First-principles data

compound & space group & theory & result \\
\hline
TiHfN & P3m1 & r2SCAN & volume-specific absorption cross-section σ$_{abs}$/V of a small sphere in H₂O (400–700 nm) 16 μm²/μm³; volume-specific absorption cross-section σ$_{abs}$/V of a small sphere in H₂O (700–1350 nm) 6.0 μm²/μm³ \\
Ti5Si2Te2 & Cmce & r2SCAN & Re(ε) at 633 nm -0.25; imaginary permittivity ε″ at 633 nm 15 \\